{"compound": "NaMgCuF6", "space_group": "P312, No. 149", "method": "SCAN", "ΔH_f [eV/atom]": -2.76}
{"compound": "Zn4SSe2Te", "space_group": "Pmm2, No. 25", "method": "DFT-LDA", "ΔH_f [eV/atom]": -0.65}
{"compound": "Co3Zn", "space_group": "P-6m2, No. 187", "method": "r²SCAN+rVV10", "net spin moment [μ_B/atom]": 1.31}
{"compound": "TiNbNi", "space_group": "Ima2, No. 46", "method": "HSE", "mean density of states in a window of roughly ±0.2 eV centred on E_F [states/eV per atom]": 0.766}
{"compound": "HfPbSi2O8", "space_group": "I-4m2, No. 119", "method": "r²SCAN", "hole eff. mass (directional harmonic avg.) [mₑ]": 2.393}
{"compound": "RhPdZnGa", "space_group": "Cmm2", "method": "DFT-LDA", "mean density of states in a window of roughly ±0.4 eV centred on E_F [states/eV per atom]": 0.355}
{"compound": "Mg6HgSe3Te4", "space_group": "R3m, No. 160", "method": "GGA-PBEsol", "remark": "without LO-TO splitting", "maximum zone-center phonon frequency (no LO-TO splitting) [cm^-1]": 307}
{"compound": "NbIrPb", "space_group": "F-43m", "method": "GGA-PBEsol", "electron effective mass [mₑ]": 0.23}